Calculated properties

| formula | symmetry | theory | result |
|---|---|---|---|
| KFeAuI5 | C2/c | r2SCAN+U+rVV10 | n(K 3p) per atom summed over filled states 6.0; DOS-weighted average of E − E_VBM over occupied K 3p states -13.19 eV; n(Fe 3d) per atom summed over filled states 6.1; DOS-weighted average of E − E_VBM over occupied Fe 3d states -5.44 eV; n(Au 5d) per atom summed over filled states 9.7; DOS-weighted average of E − E_VBM over occupied Au 5d states -2.28 eV |
| AuPtPdSc | #119 | r2SCAN | n(Au 5d) per atom summed over filled states 9.6; gold 5d band centre (filled states only, Fermi level at zero) -4.77 eV |
| In2Ag4Ba | #140 | r2SCAN | n(In 5p) per atom summed over filled states 2.7; indium 5p band centre (filled states only, Fermi level at zero) -2.33 eV |
| Cu5Zn2Ge | I4/mmm | r2SCAN | n(Ge 4p) per atom summed over filled states 3.5; germanium 4p band centre (filled states only, Fermi level at zero) -4.29 eV |
| PtPd2Sc5 | #140 | r2SCAN | n(Sc 3d) per atom summed over filled states 1.8; scandium 3d band centre (filled states only, Fermi level at zero) -1.87 eV; n(Pd 4d) per atom summed over filled states 9.3; palladium 4d band centre (filled states only, Fermi level at zero) -3.91 eV; n(Pt 5d) per atom summed over filled states 9.0; platinum 5d band centre (filled states only, Fermi level at zero) -3.79 eV |
| C16H11ClOSe | #2 | r2SCAN+rVV10 | n(C 2p) per atom summed over filled states 2.8; DOS-weighted average of E − E_VBM over occupied C 2p states -4.77 eV; n(H 1s) per atom summed over filled states 0.7; DOS-weighted average of E − E_VBM over occupied H 1s states -5.93 eV; n(O 2p) per atom summed over filled states 4.8; DOS-weighted average of E − E_VBM over occupied O 2p states -2.12 eV |
| La3Ca2Ge3 | #193 | r2SCAN | n(La 5d) per atom summed over filled states 2.1; lanthanum 5d band centre (filled states only, Fermi level at zero) -1.64 eV; n(La 4f) per atom summed over filled states 0.1; lanthanum 4f band centre (filled states only, Fermi level at zero) -1.07 eV; n(Ge 4s) per atom summed over filled states 1.5; germanium 4s band centre (filled states only, Fermi level at zero) -7.64 eV |
| Cu2Fe2La3Si4 | #71 | r2SCAN | n(Cu 3d) per atom summed over filled states 9.7; copper 3d band centre (filled states only, Fermi level at zero) -3.43 eV; n(Si 3p) per atom summed over filled states 3.2; silicon 3p band centre (filled states only, Fermi level at zero) -2.71 eV |
| Rb4SnSiSe6 | P1 | r2SCAN+rVV10 | n(Se 4p) per atom summed over filled states 4.8; DOS-weighted average of E − E_VBM over occupied Se 4p states -1.38 eV |
| Ru2YCaSi4 | #6 | r2SCAN | n(Y 4d) per atom summed over filled states 2.1; yttrium 4d band centre (filled states only, Fermi level at zero) -2.58 eV; n(Ru 4d) per atom summed over filled states 7.6; ruthenium 4d band centre (filled states only, Fermi level at zero) -2.78 eV; n(Si 3p) per atom summed over filled states 2.9; silicon 3p band centre (filled states only, Fermi level at zero) -3.61 eV |
| Bi2TmO4I | #123 | r2SCAN | n(Tm 5d) per atom summed over filled states 1.1; DOS-weighted average of E − E_VBM over occupied Tm 5d states -3.50 eV; n(Bi 6s) per atom summed over filled states 1.7; DOS-weighted average of E − E_VBM over occupied Bi 6s states -8.71 eV; n(Bi 6p) per atom summed over filled states 1.5; DOS-weighted average of E − E_VBM over occupied Bi 6p states -3.83 eV |
| AlRh4Mg3 | #123 | r2SCAN | n(Rh 4d) per atom summed over filled states 8.8; rhodium 4d band centre (filled states only, Fermi level at zero) -2.00 eV; n(Al 3p) per atom summed over filled states 2.1; aluminum 3p band centre (filled states only, Fermi level at zero) -3.65 eV |
| Ca2Rh3Ga5 | Ibam | r2SCAN | n(Rh 4d) per atom summed over filled states 8.5; rhodium 4d band centre (filled states only, Fermi level at zero) -2.42 eV; n(Ga 4s) per atom summed over filled states 1.2; gallium 4s band centre (filled states only, Fermi level at zero) -6.37 eV; n(Ga 4p) per atom summed over filled states 2.2; gallium 4p band centre (filled states only, Fermi level at zero) -2.92 eV |
| Au5Sr2Sb3 | #72 | r2SCAN+rVV10 | n(Au 5d) per atom summed over filled states 9.7; gold 5d band centre (filled states only, Fermi level at zero) -4.82 eV; n(Sb 5s) per atom summed over filled states 1.8; antimony 5s band centre (filled states only, Fermi level at zero) -9.84 eV; n(Sb 5p) per atom summed over filled states 3.9; antimony 5p band centre (filled states only, Fermi level at zero) -3.63 eV |
| AgLa2Sb | #123 | r2SCAN+rVV10 | n(Sb 5s) per atom summed over filled states 1.5; antimony 5s band centre (filled states only, Fermi level at zero) -9.39 eV; n(Sb 5p) per atom summed over filled states 3.6; antimony 5p band centre (filled states only, Fermi level at zero) -2.59 eV |
| Cu14ZnAl | Amm2 | r2SCAN | n(Cu 3d) per atom summed over filled states 9.8; copper 3d band centre (filled states only, Fermi level at zero) -3.13 eV; n(Zn 3d) per atom summed over filled states 10; zinc 3d band centre (filled states only, Fermi level at zero) -7.93 eV; n(Al 3p) per atom summed over filled states 3.0; aluminum 3p band centre (filled states only, Fermi level at zero) -4.23 eV |
| Ruddlesden–Popper Ti2Nd2O5S2 | - | r2SCAN | n(S 3p) per atom summed over filled states 4.7; DOS-weighted average of E − E_VBM over occupied S 3p states -1.62 eV |
| SrGe2I6 | #12 | r2SCAN+rVV10 | n(Ge 4s) per atom summed over filled states 2.0; DOS-weighted average of E − E_VBM over occupied Ge 4s states -6.35 eV; n(Ge 4p) per atom summed over filled states 1.9; n(I 5p) per atom summed over filled states 5.3; DOS-weighted average of E − E_VBM over occupied I 5p states -1.72 eV |
| Ti6Ge2Sb | P-62m | r2SCAN | n(Sb 5s) per atom summed over filled states 1.5; antimony 5s band centre (filled states only, Fermi level at zero) -10.75 eV; n(Sb 5p) per atom summed over filled states 3.7; antimony 5p band centre (filled states only, Fermi level at zero) -4.06 eV |
| La4O4S3 | Amm2 | r2SCAN | n(La 5d) per atom summed over filled states 1.3; DOS-weighted average of E − E_VBM over occupied La 5d states -2.57 eV; n(La 4f) per atom summed over filled states 0.2; DOS-weighted average of E − E_VBM over occupied La 4f states -1.76 eV; n(O 2p) per atom summed over filled states 4.7; DOS-weighted average of E − E_VBM over occupied O 2p states -2.29 eV |
| ScAgCsTe3 | #11 | r2SCAN+rVV10 | n(Cs 5p) per atom summed over filled states 6.0; cesium 5p band centre (filled states only, Fermi level at zero) -8.51 eV; n(Ag 4d) per atom summed over filled states 9.8; silver 4d band centre (filled states only, Fermi level at zero) -4.08 eV; n(Sc 3d) per atom summed over filled states 1.7; scandium 3d band centre (filled states only, Fermi level at zero) -1.74 eV |
| HgC2NH2I2 | #2 | r2SCAN+rVV10 | n(H 1s) per atom summed over filled states 0.7; DOS-weighted average of E − E_VBM over occupied H 1s states -6.41 eV; n(I 5p) per atom summed over filled states 5.5; DOS-weighted average of E − E_VBM over occupied I 5p states -1.10 eV |
| C4H7CdIN2OS2 | #14 | r2SCAN+rVV10 | n(N 2p) per atom summed over filled states 3.9; DOS-weighted average of E − E_VBM over occupied N 2p states -4.87 eV; n(H 1s) per atom summed over filled states 0.7; DOS-weighted average of E − E_VBM over occupied H 1s states -5.95 eV; n(S 3p) per atom summed over filled states 4.4; DOS-weighted average of E − E_VBM over occupied S 3p states -2.10 eV |
| Sn2MgSc | #139 | r2SCAN | n(Sc 3d) per atom summed over filled states 2.1; scandium 3d band centre (filled states only, Fermi level at zero) -1.65 eV; n(Sn 5s) per atom summed over filled states 1.5; tin 5s band centre (filled states only, Fermi level at zero) -7.57 eV; n(Sn 5p) per atom summed over filled states 3.1; tin 5p band centre (filled states only, Fermi level at zero) -3.21 eV |
| Pu2MnLiO8 | #65 | r2SCAN+U | n(Mn 3d) per atom summed over filled states 4.8; DOS-weighted average of E − E_VBM over occupied Mn 3d states -3.85 eV; n(Pu 6d) per atom summed over filled states 1.5; DOS-weighted average of E − E_VBM over occupied Pu 6d states -3.86 eV; n(Pu 5f) per atom summed over filled states 4.7; DOS-weighted average of E − E_VBM over occupied Pu 5f states -2.04 eV |
| Bi6GaIn8 | #148 | r2SCAN+rVV10 | n(In 5s) per atom summed over filled states 1.4; indium 5s band centre (filled states only, Fermi level at zero) -4.71 eV; n(In 5p) per atom summed over filled states 1.6; n(Ga 4s) per atom summed over filled states 1.6; gallium 4s band centre (filled states only, Fermi level at zero) -5.12 eV; n(Ga 4p) per atom summed over filled states 1.6 |
| Zn2Co6CN | #123 | r2SCAN | n(N 2p) per atom summed over filled states 4.3; nitrogen 2p band centre (filled states only, Fermi level at zero) -7.04 eV |
| SrK4Si3O9 | #40 | r2SCAN | n(K 3p) per atom summed over filled states 6.0; DOS-weighted average of E − E_VBM over occupied K 3p states -11.78 eV; n(Si 3p) per atom summed over filled states 0.9; DOS-weighted average of E − E_VBM over occupied Si 3p states -3.85 eV; n(O 2p) per atom summed over filled states 5.2; DOS-weighted average of E − E_VBM over occupied O 2p states -2.01 eV |
| GaSr6Si2 | #71 | r2SCAN | n(Ga 4s) per atom summed over filled states 1.7; gallium 4s band centre (filled states only, Fermi level at zero) -5.25 eV; n(Ga 4p) per atom summed over filled states 3.3; gallium 4p band centre (filled states only, Fermi level at zero) -0.65 eV; n(Si 3p) per atom summed over filled states 4.0; silicon 3p band centre (filled states only, Fermi level at zero) -1.37 eV |
| Cu5RhZr6 | #65 | r2SCAN | n(Zr 4d) per atom summed over filled states 3.2; zirconium 4d band centre (filled states only, Fermi level at zero) -2.13 eV; n(Rh 4d) per atom summed over filled states 8.3; rhodium 4d band centre (filled states only, Fermi level at zero) -3.23 eV; n(Cu 3d) per atom summed over filled states 9.6; copper 3d band centre (filled states only, Fermi level at zero) -3.37 eV |
| SrLaN4 | C2 | r2SCAN | n(La 5d) per atom summed over filled states 1.8; lanthanum 5d band centre (filled states only, Fermi level at zero) -3.72 eV; n(La 4f) per atom summed over filled states 0.3; lanthanum 4f band centre (filled states only, Fermi level at zero) -2.09 eV; n(N 2p) per atom summed over filled states 3.6; nitrogen 2p band centre (filled states only, Fermi level at zero) -5.75 eV |
| PrAs | #123 | r2SCAN+rVV10 | n(Pr 5d) per atom summed over filled states 2.1; n(As 4s) per atom summed over filled states 1.6; arsenic 4s band centre (filled states only, Fermi level at zero) -10.59 eV; n(As 4p) per atom summed over filled states 3.7; arsenic 4p band centre (filled states only, Fermi level at zero) -2.59 eV |